Simulation summary

Compound & Symmetry & System & Functional & Remark & Result & experiment \\
\hline
ZnSr$_2$Ge$_2$OS$_6$ & P$\bar{4}$2$_1$m, No. 113 & - & r2SCAN & - & mass per unit volume 3.57 g cm⁻³; energy above the lowest-energy combination of other phases -40 meV per atom; crystal binding energy relative to isolated atoms 4.23 eV/atom & density 3.588 g/cm³ (tetragonal, calculated from X-ray cell) \\
lanthanum rhodium copper arsenide La$_2$RhCuAs$_2$ & P$\bar{6}$m2, No. 187 & - & PBEsol & - & average volume per atom 21.2 A^3/atom & - \\
SnS (dopant: Na, doping density: 10^18.75/cm³, growth: 350 °C at anion share 1) & - & - & HSE (33% exact exchange) & - & acceptor energy level 0.00140 eV & - \\
PdNb2Se6 & C2/m & neutral Se vacancy, Se-rich & r²SCAN+rVV10 & - & formation energy 1.73 eV & - \\
Sc2ZrAl & I4/mmm & (101) surface & PBE & - & surface energy per unit area 1.50 J/m2 & - \\
TiW4As4 & I4/m & (110) surface & r2SCAN & - & WF 4.24 eV & - \\
Ca3Y3Pd7 & R3 & - & r2SCAN & - & magnetization M 0.00 μB per atom & - \\
layer of Rh$_3$Ni on the (0001) face of ruthenium (strain −1.7%, temperature 230 °C) & - & - & RPBE harmonic vibrations & - & C-O stretch freq. (CO, top site) 2025 1/cm & - \\
SnMe3(NMe2), 300 °C & - & - & our DFT code (PBE-D3) & - & oxide-surface transition-state energy -0.62 eV; energy change for the reaction on oxide -0.68 eV; log10 of the oxide selectivity 6.54; log10 of the saturation exposure for the hole, in Pa·s 1.51 & - \\
zinc hafnium titanium nitride Zn$_2$HfTiN$_4$ & Pmc2$_1$, No. 26 & - & HSE06+D3 & - & magnetization M 0.00 μB per atom & - \\
Na-Pa compound NaPa$_9$ & C2/m, No. 12 & (001) facet & r2SCAN & - & surface energy per unit area 0.31 J/m2 & - \\
V4ZnGe3 & I4/mcm & - & r2SCAN & - & average volume per atom 14.2 A^3/atom & - \\
UAsTe & I4/mmm & - & r2SCAN & - & ΔH$_f$ -1.01 eV/atom & - \\
copper tantalum fluoride CuTaF$_6$ & P312, No. 149 & - & r2SCAN & - & mass per unit volume 5.45 g cm⁻³; energy above the lowest-energy combination of other phases 60 meV per atom; crystal binding energy relative to isolated atoms 5.04 eV/atom & - \\
(100) Na$_2$KBN$_2$ surface & I4/mmm, No. 139 & - & r²SCAN+rVV10 & - & surface energy per unit area 0.68 J/m2 & - \\
Tl2Zn3Ga4S12 & I-4 & - & r²SCAN+rVV10 & - & mass per unit volume 4.55 g cm⁻³; energy above the lowest-energy combination of other phases 54 meV per atom; crystal binding energy relative to isolated atoms 3.52 eV/atom & - \\
ScPS & Cmcm & - & r2SCAN & - & mass per unit volume 3.18 g cm⁻³; energy above the lowest-energy combination of other phases 132 meV per atom; crystal binding energy relative to isolated atoms 4.92 eV/atom; total DOS at the Fermi energy 0.17 per eV per atom & - \\
rhombohedral double perovskite TaBiBa$_2$O$_6$ & - & - & r2SCAN & - & average volume per atom 15.8 A^3/atom & - \\
Cd$_2$Rb$_3$Cl$_2$F$_5$ & I4/mmm, No. 139 & - & r2SCAN & - & mass per unit volume 4.30 g cm⁻³; crystal binding energy relative to isolated atoms 3.44 eV/atom & - \\
nickel gold antimonide NiAuSb$_2$ & Pnnm, No. 58 & - & r2SCAN & - & magnetization M 0.00 μB per atom & - \\
Hf on nitride planes Al·Al·Al·Al·Al·Al·Al·Al on GaN at −2.4% strain, In in channel plane 2 & - & - & our DFT code (LDA) & planes in order from the GaN & carrier density per unit area 28.6 10¹²/cm²; mean barrier height ⟨Φ$_B$⟩ 1.76 eV; buckling of the flattest nitride plane 0.58 angstrom; 2DEG depth 3.44 angstrom; subband splitting ΔE 1.12 eV & - \\
cobalt zinc germanide Co$_4$Zn$_3$Ge$_3$ & C222, No. 21 & - & r2SCAN & - & average volume per atom 13.5 A^3/atom & - \\
lanthanum gadolinium oxide La$_3$GdO$_6$ & P3m1, No. 156 & - & r2SCAN & - & maximum local moment m$_{max}$ 6.85 μ_B; volume magnetization μ$_{0M}$ 0.00 T; energetic preference for ferromagnetism over the lowest-lying alternative ordering -1 meV per magnetic atom & - \\
sodium-doped ZnTe with a dopant concentration of 10^19.7 cm⁻³, annealed at 700 °C after growth at 1000 °C, an anion share of 0.9 and a hydrogen partial pressure of 10^0 bar & - & - & VASP (PBEsol with hybrid band edges) & - & base-10 logarithm of the hole concentration per cm³ 18.08; base-10 logarithm of the compensating charge per cubic centimeter 18.98; supersaturation expressed as a chemical potential difference 0.110 eV & - \\